DFT results

strontium thiogallate (space group Fddd)
functional: r2SCAN meta-GGA
electron effective mass me* along the c direction: 0.47 m₀
electron effective mass along the a axis: 0.67 m₀
effective mass of electrons along the crystallographic b axis: 2.0 m₀

La21Mn8C12Bi7 (space group Fm-3m)
functional: r2SCAN meta-GGA
formation energy from the elements: -0.6 eV/atom

HfZr2TiN (space group P4/mmm)
functional: r2SCAN meta-GGA
CIELAB lightness L*: 78
a*: 0.00
b*: 2
CIELAB chroma C*: 2

mercury(I) monofluorophosphate (space group Ibam)
functional: r2SCAN meta-GGA
average net Bader charge per Hg atom: 0.68 e
average net Bader charge per P atom: 3.87 e
average net Bader charge per O atom: -1.46 e
average net Bader charge per F atom: -0.85 e

TmPd2Si2 (space group I4/mmm)
functional: r2SCAN meta-GGA
remark: 4f levels left out
calculated band gap: 0.0 eV

Rb3Ce(AsO4)2 (space group P-3m1)
functional: r2SCAN+U
μ_Ce: 0.94 μB

C6H5Ag2ClO5S (space group P21/c)
functional: r2SCAN+rVV10
Ag 4d orbital occupancy per atom: 9.9
occupied Ag 4d band center relative to the valence band maximum: -2.30 eV
H 1s orbital occupancy per atom: 0.5
occupied H 1s band center relative to the valence band maximum: -7.09 eV
C 2p orbital occupancy per atom: 2.6
occupied C 2p band center relative to the valence band maximum: -5.50 eV

hafnium titanate (space group P1)
functional: r2SCAN meta-GGA
stiffness matrix element C11: 333 GPa
stiffness matrix element C12: 167 GPa
stiffness matrix element C13: 176 GPa
stiffness matrix element C22: 245 GPa
stiffness matrix element C23: 89.1 GPa
stiffness matrix element C33: 336 GPa

cooperite (platinum(II) sulfide)
functional: r2SCAN meta-GGA
in-plane (ab) hole effective mass: 0.62 m₀
hole mass parallel to the c-axis: 2.8 m₀

YMgCo (space group Cmcm)
functional: r2SCAN meta-GGA
average net Bader charge per Y atom: 1.48 e
average net Bader charge per Mg atom: 0.13 e
average net Bader charge per Co atom: -1.61 e

Ca3Ag4Al4 (space group I-43m)
functional: r2SCAN meta-GGA
Vzz(Al): -0.72 ×10²¹ V/m²
Al-site field-gradient asymmetry parameter: 0.00
absolute value of eQV_zz/h at the aluminum nucleus: 2.56 MHz
highest ν_NQR(Al): 0.769 MHz

C12H20N4O12P4 (space group P-1)
functional: r2SCAN+rVV10
energy above the convex hull: 126 meV/atom
cohesive energy Ec: 4.80 eV/atom
ρ: 1.81 g cm⁻³

CaRh5Sb2 (space group Immm)
functional: r2SCAN meta-GGA
formation energy from the elements: -0.4 eV/atom

Na2HfI6 (space group R-3)
functional: r2SCAN shifted to the HSE06 gap + SOC
static refractive index n(0): 2.11
high-frequency dielectric constant: 4.45
index of refraction at 589 nm: 2.26
birefringence in the long-wavelength limit: 0.016
birefringence Δn at 589 nm: 0.030
V-number: 7.9

Ca5In2N4 (space group Cmce)
functional: r2SCAN meta-GGA
remark: metallic, and in good metals electrons carry most of the heat
Pugh's ratio B/G: 1.49
P-wave velocity VP: 5.92 km/s
S-wave velocity VS: 3.52 km/s
average acoustic velocity: 3.90 km/s
Debye temperature (ΘD): 436 K
lower limit of lattice thermal conductivity: 1.0 W m⁻¹ K⁻¹

PbErCuSe3 (space group Pnma)
functional: r2SCAN meta-GGA
Vzz(Pb): -6.16 ×10²¹ V/m²
Pb-site field-gradient asymmetry parameter: 0.12
Vzz(Cu): -1.36 ×10²¹ V/m²
Cu-site field-gradient asymmetry parameter: 0.34
absolute value of eQV_zz/h at the copper nucleus: 7.25 MHz
highest ν_NQR(Cu): 3.69 MHz

Sc2Pd3Ga2 (space group C2/m)
functional: r2SCAN meta-GGA
(ρλ)_max (worst transport axis): 17.6 ×10⁻¹⁶ Ω m²

SrLaAl3O7 (space group Cmm2)
functional: r2SCAN meta-GGA
absolute value of eQV_zz/h at the lanthanum nucleus: 99.7 MHz
highest ν_NQR(La): 21.2 MHz

ScMn6Ga6 (space group Imm2)
functional: r2SCAN meta-GGA
remark: metallic, and in good metals electrons carry most of the heat
Pugh's ratio B/G: 1.33
P-wave velocity VP: 5.07 km/s
S-wave velocity VS: 3.11 km/s
average acoustic velocity: 3.43 km/s
Debye temperature (ΘD): 412 K
lower limit of lattice thermal conductivity: 1.0 W m⁻¹ K⁻¹

SrNi(SO4)2 (space group R-3)
functional: r2SCAN+U
net magnetic moment μ: 0.2 μB/atom

SrCrSi4O10 (space group P4/ncc)
functional: r2SCAN+U
B0: 99 GPa

MnPt3Zn2 (space group P4/mmm)
functional: r2SCAN meta-GGA
log-log slope of magnetic moment versus volume: 0.41
bulk modulus under hydrostatic loading: 189 GPa

Bi2MgNiO6 (space group P21/c)
functional: r2SCAN+U
unsigned on-site spin magnetic moment (Ni, w/ SOC): 1.67 μB

Hf3GaC (space group Cmcm)
functional: r2SCAN meta-GGA
C 2p orbital occupancy per atom: 3.3
centroid of the occupied C 2p PDOS (EF = 0): -3.50 eV